{"formula": "H-passivated Si0.5Ge0.5(100)-2×1 (one H on every dimer atom) after an uptake of 0.8 HCl/nm²", "case": "recoil ejection of SiCl from the surface, Si at z_top − 1.93 Å (z_top = highest atom), SiCl kicked as one unit along the outward normal, bonded to the surface via 1 Si-Si and 2 Si-Ge, A = 1.22 nm², T = 0 K", "xc": "r2SCAN", "length of its Si-Si bond to the surface (before the kick) [Å]": 2.35, "average Si-Ge bond length to the surface before the kick [angstrom]": 2.43, "d(Si-Cl) within the group, prior to the kick [angstrom]": 2.08, "Q_Bader(group) before recoil [e]": 0.04}